formula; symmetry; functional; remark; highest optical phonon frequency at Γ [cm⁻¹]
PdNiGe (palladium nickel germanide); Amm2, No. 38; MACE-MPA-0 (machine-learned potential); without LO-TO splitting; 275